2H-WSe2 (space group P63/mmc), vacancy of Se next to interstitial H, 2H polytype, at the measured lattice, charge 0, Cs symmetry, atom: the defect's H, with 2 W as neighbours | DFT (r2SCAN) | angle between two H–W bonds at the central hydrogen atom 107 degrees